## bare Ru(0001), Si atom (bonded to 3 Ru of the surface) of intact adsorbed SiH3, coverage 0.99 per nm²
PBEsol ΔSCF on r²SCAN+rVV10 geometries results
remark: not checked against measurements; at best metastable, as a reacted form is lower
shift in Si 2p3/2 core ionisation energy (binding energy plus adsorbate-free surface work function) relative to silicon attached to 4 H in SiH₄ gas: -2.66 eV